## TiSi (titanium monosilicide) (P21/m, No. 11)
r2SCAN meta-GGA results
average DOS within approximately ±0.4 eV of the Fermi level: 0.438 states/eV per atom

## Ti4AsPS4 (P2/m, No. 10)
r²SCAN+D3(BJ) results
average DOS within approximately ±0.4 eV of the Fermi level: 0.520 states/eV per atom
Γ-point frequency of the computational cell's topmost phonon branch: 403.8 cm^-1
excess enthalpy over a mechanical mixture of R-3m Ti2PS2 and R-3m Ti2AsS2: 2.411 meV atom⁻¹

## Ni2SrSi2 (I4/mmm, No. 139)
optB86b-vdW results
average DOS within approximately ±0.4 eV of the Fermi level: 0.591 states/eV per atom

## Pt8La2SrBa (Immm, No. 71)
WC results
average DOS within approximately ±0.4 eV of the Fermi level: 0.636 states/eV per atom

## In2BiSb (P4mm)
DFT-LDA results
average DOS within approximately ±0.4 eV of the Fermi level: 0.342 states/eV per atom
excess enthalpy over a mechanical mixture of P4/nmm InBi and P4/nmm InSb: 2.134 meV atom⁻¹

## PdLuP (Amm2, No. 38)
HSE06 hybrid DFT results
average DOS within approximately ±0.4 eV of the Fermi level: 0.269 states/eV per atom

## NiAu3In8 (Pm-3m)
r2SCAN meta-GGA results
average DOS within approximately ±0.4 eV of the Fermi level: 0.350 states/eV per atom
Γ-point frequency of the computational cell's topmost phonon branch: 185.6 cm^-1

## Si4GeC3 (P-43m, No. 215)
LAK results
average DOS within approximately ±0.4 eV of the Fermi level: 0.131 states/eV per atom

## GaAlIn2Se4 (I-42m, No. 121)
HSE06 hybrid DFT results
average DOS within approximately ±0.4 eV of the Fermi level: 0.100 states/eV per atom
Voigt–Reuss–Hill shear modulus: 22.51 GPa
Young's modulus (Voigt–Reuss–Hill average): 54.23 GPa
Γ-point frequency of the computational cell's topmost phonon branch: 397.6 cm^-1
excess enthalpy over a mechanical mixture of I4/mcm InGaSe2 and I4/mcm InAlSe2: 0.618 meV atom⁻¹
polycrystalline Poisson's ratio ν (Hill average): 0.204

## Ir2CaGe2 (Fmmm, No. 69)
BLYP results
average DOS within approximately ±0.4 eV of the Fermi level: 0.324 states/eV per atom

## NbTaAsSb (Imm2, No. 44)
r2SCAN meta-GGA results
average DOS within approximately ±0.4 eV of the Fermi level: 0.303 states/eV per atom
Γ-point frequency of the computational cell's topmost phonon branch: 259.5 cm^-1

## TiTe (Pnma)
BEEF-vdW results
average DOS within approximately ±0.4 eV of the Fermi level: 0.802 states/eV per atom